- TiPd4Al3 (R-3m), (11-20) surface, 6.5 Å film: HSE06 N(E) within ~0.2 eV of E<sub>F</sub> 0.392 states/eV per atom
- D1a Ni<sub>4</sub>W, (1 0 1) facet, 6.0 Å film: PBEsol N(E) within ~0.2 eV of E<sub>F</sub> 1.217 states/eV per atom
- monoclinic WTi<sub>2</sub> (P2<sub>1</sub>/m, monoclinic), (0 1 0) facet, 8.9 Å film: N12 N(E) within ~0.2 eV of E<sub>F</sub> 1.370 states/eV per atom
- YScAgZn (F-43m), (110) surface, 4.9 Å film: r2SCAN N(E) within ~0.2 eV of E<sub>F</sub> 0.862 states/eV per atom
- MgAg2Zn (Fm-3m), (110) surface, 11.3 Å film: vdW-DF3-opt2 N(E) within ~0.2 eV of E<sub>F</sub> 0.384 states/eV per atom
- tetragonal GaCaBa (P4/nmm, tetragonal), (1 0 1) facet, 12.9 Å film: PBEsol N(E) within ~0.2 eV of E<sub>F</sub> 1.592 states/eV per atom
- Ti2Mo3 (R-3m): LDA N(E) within ~0.2 eV of E<sub>F</sub> 0.993 states/eV per atom
- monoclinic ReMo<sub>2</sub>WSe<sub>8</sub> (Pm, monoclinic), two-dimensional structure, 3 layers: HSE06+D3(BJ) N(E) within ~0.2 eV of E<sub>F</sub> 0.175 states/eV per atom
- hexagonal PtZrGe (P6<sub>3</sub>mc, hexagonal), (11-20) facet, 8.6 Å film: optPBE-vdW N(E) within ~0.2 eV of E<sub>F</sub> 0.524 states/eV per atom
- hexagonal CuYSi (P-6m2, hexagonal), (11-20) facet, 4.1 Å film: TM N(E) within ~0.2 eV of E<sub>F</sub> 0.587 states/eV per atom
- trigonal Bi<sub>2</sub>Hg (P-3m1, trigonal), (10-10) facet, 3.9 Å film: r²SCAN+D3(BJ)+SOC N(E) within ~0.2 eV of E<sub>F</sub> 0.431 states/eV per atom
- orthorhombic VTi<sub>2</sub>Si<sub>2</sub>Ge (Cmmm, orthorhombic): r2SCAN N(E) within ~0.2 eV of E<sub>F</sub> 0.556 states/eV per atom
- tetragonal AuNb<sub>8</sub> (I4/mmm, tetragonal), (1 0 0) facet, 9.7 Å film: PBEsol N(E) within ~0.2 eV of E<sub>F</sub> 1.226 states/eV per atom
- InZnSr<sub>4</sub>, thin (110)-oriented layer, about 8 Å thick, with Cd for the outermost In: optB88-vdW N(E) within ~0.2 eV of E<sub>F</sub> 0.844 states/eV per atom
- monoclinic Zr<sub>5</sub>YN<sub>6</sub> (C2/m, monoclinic), (0 1 0) facet, 4.9 Å film: MS-PBEl N(E) within ~0.2 eV of E<sub>F</sub> 0.557 states/eV per atom
- cubic InCuAgSc (F-43m, cubic), (1 1 0) facet, 6.9 Å film: HSE12 N(E) within ~0.2 eV of E<sub>F</sub> 0.416 states/eV per atom